Computed values

rutile germanium oxide, (100) surface, 8.9 Å thick layer / r2SCAN / γ_surf: 1.19 J m-2
wurtzite CdS (space group P63mc), Ag substituting for Cd, 1 in 18 / PBE / calculated widest gap in the density of states around E_F: 0.974 eV / calculated energy separation between the highest filled and lowest empty states: 0.000 eV [experimental value: undoped CdS (wurtzite, P63mc): band gap = 2.42 eV (at Γ)]